Compound; System; Functional; Remark; Result
zinc blende GaN with B on 20.8% of the cation sites; stress-free, one quasi-random Ga38B10N48 cell; r2SCAN+rVV10; -; volume per cation site 20.07 Å³
cerium-doped tetragonal-phase Hf0.25Zr0.75O2 (P42/nmc), doping level 3.12% of cation sites; unstressed, disorder represented by a single Zr24Hf7CeO64 quasirandom cell; r2SCAN+rVV10; -; volume per cation site 33.64 Å³
Sr-doped polar orthorhombic ZrO2 (Pca2₁) with Sr on 3.12% of cation sites and charge-compensating vacancies on 1.56% of O sites; (111) layer under equibiaxial strain of +1%, one Zr31SrO63 special quasi-random cell, domain-wall-free switching with interchange of spacer and polar sublayers; r2SCAN+rVV10; -; "volume per cation site (at the transition state) 34.43 Å³; calculated band gap (at the transition state) 4.2 eV"
Pca2₁ ZrO2; (001)-oriented layer strained biaxially by +2%, whole-crystal polarization flip by way of the tetragonal polymorph; r2SCAN+rVV10; -; "volume per cation site (at the transition state) 34.98 Å³; calculated band gap (at the transition state) 4.7 eV"
P42/nmc tetragonal Hf0.5Zr0.5O2, Zn on 3.12% of cation sites, compensating O vacancies on 1.56% of O sites; 0% biaxial strain relative to the polar phase's (001) plane, lowest-energy orientation for this phase, one Zr16Hf15ZnO63 SQS cell; r2SCAN+rVV10; -; "volume per cation site 33.48 Å³; mean in-plane stress (positive if tensile) 0.5 GPa"
orthorhombic Pca21 HfO2 in which Y atoms clustered next to one another take 12.5% of the metal sites and 3.12% of the O atoms are removed to balance the charge; unstrained Hf28Y4O62 supercell; r2SCAN+rVV10; -; "volume per cation site 33.81 Å³; mean polar displacement of the anions from their fluorite sites 0.225 Å"
Gd/Ta co-doped tetragonal HfO2 (P42/nmc) with 12.5% Gd and 12.5% Ta on the cation sites; unstressed, disorder represented by a single Hf24Gd4Ta4O64 quasirandom cell; r2SCAN+rVV10; -; volume per cation site 33.69 Å³
HfO2, polar orthorhombic Pca21 structure, O sublattice 1.56% vacant with no charge compensation; 0% biaxially strained (111) film, modeled with a cell of Hf32O63; r2SCAN+rVV10; -; "volume per cation site 33.02 Å³; mean polar displacement of the anions from their fluorite sites 0.294 Å; mean in-plane stress (positive if tensile) -0.1 GPa"
non-polar orthorhombic (Pbcn) HfO2 with Ce on 6.25% of the cation sites, with the dopants filling adjacent cation planes in turn, normal to the polar phase's b axis; stress-free, Hf30Ce2O64 cell; r2SCAN+rVV10; -; volume per cation site 36.77 Å³
Pb-doped polar orthorhombic Hf0.5Zr0.5O2 (Pca2₁) with Pb on 3.12% of cation sites and charge-compensating vacancies on 1.56% of O sites; zero external stress, one special quasi-random Zr16Hf15PbO63 cell, domain-wall-free switching with interchange of the spacer and polar layers; r2SCAN+rVV10; another path to the same state is lower; "volume per cation site (at the transition state) 35.75 Å³; calculated band gap (at the transition state) 3.7 eV"
wurtzite Al0.83Sc0.17N doped with 12.5% In on the cation sites; cell relaxed to zero stress, single Al34Sc8In6N48 SQS, lowest-energy polarization inversion path found with no imposed uniformity, 48 f.u.; r2SCAN+rVV10; -; "volume per cation site (at the transition state) 23.40 Å³; c/a ratio (at the transition state) 1.578; calculated band gap (at the transition state) 3.1 eV"
V-doped polar orthorhombic (Pca2_1) HfO2 with V on 12.5% of the cation sites and compensating vacancies on 3.12% of the cation sites; unstressed, one Hf27V4O64 SQS, uniform polarization inversion, polar → tetragonal → reversed polar; r2SCAN+rVV10; the tetragonal structure is distorted; "volume per cation site (at the transition state) 33.44 Å³; calculated band gap (at the transition state) 2.1 eV"
Ba-substituted m-phase Hf0.5Zr0.5O2 (P21/c) with a Ba cation fraction of 3.12% and a compensating O-vacancy fraction of 1.56%; +2% biaxial strain relative to the polar phase's (111) plane, lowest-energy orientation for this phase, one Zr16Hf15BaO63 SQS cell; r2SCAN+rVV10; -; "volume per cation site 33.87 Å³; mean in-plane stress (positive if tensile) -2.0 GPa"
polar orthorhombic (Pca2_1) Hf0.5Zr0.5O2, Gd on 6.25% of cation sites, Ti on 3.12% of cation sites, compensating O vacancies on 1.56% of O sites; cell relaxed to zero stress, single Zr15Hf14Gd2TiO63 SQS, lowest-energy polarization inversion path found with no imposed uniformity, 32 f.u.; r2SCAN+rVV10; 4f levels left out; "volume per cation site (at the transition state) 33.86 Å³; calculated band gap (at the transition state) 3.3 eV"
layered hexagonal GaN alloyed with La (33.3% of the cation sublattice), flat layers imposed; in-plane lattice fixed to that of wurtzite (0001) at +2% biaxial strain, one Ga32La16N48 special quasirandom structure; r2SCAN+rVV10; -; "volume per cation site 29.80 Å³; c/a ratio 1.605; mean in-plane stress (positive if tensile) -2.7 GPa"
wurtzite AlN:Si with 12.5% cation-site substitution and 4.17% of cation sites vacant for charge compensation; cell relaxed to zero stress, single Al40Si6N48 SQS, lowest-energy polarization inversion path found with no imposed uniformity, 48 f.u.; r2SCAN+rVV10; -; "volume per cation site (at the transition state) 20.75 Å³; c/a ratio (at the transition state) 1.620; calculated band gap (at the transition state) 3.3 eV"